Si: the Si(001) surface with 1 B and 1 C added, structure f75019 was studied in PBEsol, where its relative energy (starting structure = 0) equals 0.04 eV.